1. CsCl-type NiAl(110) under a thin melt-quenched SiOCH layer, layer of 61 atoms per nm², mean of 2 samples, 93 Å² surface cell: r2SCAN + Boltzmann transport (remark: this method missed its lab check on pure metals; a learned potential made the layer) non-specularity 1 − p of electron scattering (0 if specular) 0.897, ⟨Δρ·d⟩ per surface, average over current directions, thick film 12.42 μΩ cm nm, resistivity increase due to surface scattering times film thickness, per surface, for thick films carrying current along [001] 8.68 μΩ cm nm, resistivity increase due to surface scattering times film thickness, per surface, for thick films carrying current along [1-10] 16.18 μΩ cm nm
2. gaseous Ni(EtCp)H, name: (ethylcyclopentadienyl)hydridonickel: ωB97M-V//ωB97X-D3(BJ) (remark: not checked against measurements; the double hybrid and the other functionals disagree) electron affinity at the fixed neutral geometry 1.02 eV, electron affinity (adiabatic) 1.25 eV
3. amorphous In-Ga-Zn oxide (In:Ga:Zn = 4:2:3), Zn atom (bonded to 4 O; to 5 O without the defect; 2.31 Å from the defect) at an O vacancy holding one H (charge -1; as H on metal; the missing O was bonded to 3 In and 1 Zn; nearest metals In at 2.2 Å, In at 2.2 Å, Zn at 2.3 Å, In at 2.3 Å and Ga at 3.2 Å): LAK on r2SCAN geometries (remark: such values missed their lab check; a learned potential made the glass; it may ionize in a larger cell; metals trap two of the electrons, and in HSE06 such forms are almost never as stable as charge +1) electric quadrupole interaction constant C_Q(⁶⁷Zn) -22.3 MHz
4. bixbyite In2O3, O–Zr defect pair (O_i–Zr_In), charge +1, on the In site with 6 O at 2.13 to 2.23 Å: r2SCAN atoms-in-molecules (AIM) charge of one oxygen atom 4.0 Å from the defect's center -1.29 e, atoms-in-molecules (AIM) charge of one oxygen atom 5.2 Å from the defect's center -1.27 e
5. gas-phase dissociation BMe(OMe) → BMe + OCH3: CCSD(T)//ωB97X-D3(BJ) (remark: not checked against measurements) BDE(0 K) 4.60 eV
6. InGaZnO4 in the amorphous state, Ga atom (bonded to 5 O; 2.99 Å from the defect) at an O vacancy (charge 0; the missing O was bonded to 2 Ga and 1 Zn; nearest metals Ga at 1.1 Å, Zn at 2.1 Å, Ga at 2.8 Å, Ga at 3.0 Å and Ga at 3.2 Å): r2SCAN (remark: not checked against measurements; a learned potential made the glass; with the core hole its sign may differ) ΔEB(Ga 1s, initial state) with respect to the pristine-film Ga average 0.48 eV, initial-state Ga 1s core-level shift (CLS) from the same atom's binding energy in the pristine structure 0.36 eV
7. gaseous BH(NHMe)2, name: bis(methylamino)borane: r2SCAN-D4//ωB97X-D3(BJ) (remark: this method's mean absolute error is over its lab check's limit) vertical IP 8.06 eV
8. an extra Ru atom in borosilicate glass with four B to 15 Si, charge +1, mean over cells: r2SCAN (remark: the glass is a bond-switching model) Bader charge of ruthenium (Ru) at the beginning of the diffusion hop 0.80 e, net spin moment at the start of migration 3 μB, d_min(Ru–X), X = any atom, migration initial state 2.42 angstrom, deformation energy of the glass, initial site of the hop 0.46 eV